Computed values

According to r²SCAN, an O atom (bonded to 1 Ga and 2 Zn; to 1 Ga and 3 Zn without the defect; 2.83 Å from the defect) at interstitial H (charge -1; as H on metal; nearest metals Ga at 1.6 Å, Zn at 1.8 Å, Zn at 2.9 Å, Ga at 3.1 Å and Zn at 3.5 Å) in amorphous InGaZnO4 (remark: such values missed their lab check; a learned potential made the glass; usually not the lowest form at this charge; includes a lasting rearrangement of the glass) has a ¹⁷O quadrupolar coupling constant C_Q of 4.92 MHz and an EFG asymmetry parameter η of 0.74.